Crystal	Space group	Case	Method	Surface formation energy [J/m^2]
La2HfSe5 (011) surface	Pnma, no. 62	La termination above Se	r2SCAN	0.53
Ge2Te2S (150) surface	Cmc21, no. 36	Ge2TeS termination above 2 Te	r²SCAN+rVV10	0.28
Zr2Cr3Mn	C2/m	(20-1) surface, ending in half a plane of Cr over Zr	r2SCAN	2.26
monoclinic wolframite-type CuWO4	P2/c	(011) surface, ending in O over Cu	r2SCAN	0.78
Ti3As (110) surface	P42/n, no. 86	Ti termination above Ti, TiAs, As, Ti and 2 Ti	r2SCAN	1.67
Ni3Sn4 (100) surface	C2/m, no. 12	half a plane of Ni termination above Sn	r2SCAN	1.15
HgIn4Te3	Pmn21	(100) surface, ending in half a plane of Te over In	r²SCAN+rVV10	0.37
Pd4Si	Cmmm	(001) surface, ending in half a plane of Pd over Pd2Si	r2SCAN	1.65
Sc2Fe3Si (10-12) surface	P63/mmc, no. 194	Sc termination above 2 Fe, Sc and Fe	r2SCAN	2.01
GdMg3 (110) surface	Fm-3m, no. 225	GdMg3 termination above GdMg3	r2SCAN	0.90
Li2SnF6 (001) surface	P42/mnm, no. 136	LiF2 termination above SnF2	r2SCAN	0.31
TaSiAs (001) surface	P4/nmm, no. 129	As termination above Ta	r2SCAN	0.93
corundum-type Mg4Ta2O9 (10-10) surface	P-3c1, no. 165	Mg2O2 termination above O	r2SCAN	1.36
alpha-quartz GeO2	P3121	(01-11) surface, ending in O over GeO	r2SCAN	1.51
Pb3ZrTi2O9 (110) surface	Pmm2, no. 25	half a plane of O termination above PbTiO, 2 O and PbZrO	r2SCAN	0.83
MgGaF5 (010) surface	C2221, no. 20	half a plane of F termination above Ga	r2SCAN	0.86